Computed values

## Sc₂TiNbGe₂ (No. 115), biaxially strained by +3% in the (001) plane
r2SCAN results
a-axis lattice constant: 4.030 Å
unit-cell parameter c: 7.234 Å
crystallographic density Dx: 5.314 g/cc
average distance from each atom to its closest neighbor: 2.800 Å
shortest bond length from Sc to its first coordination sphere: 2.850 Å
maximum distance from Sc to its first-shell neighbors: 2.905 Å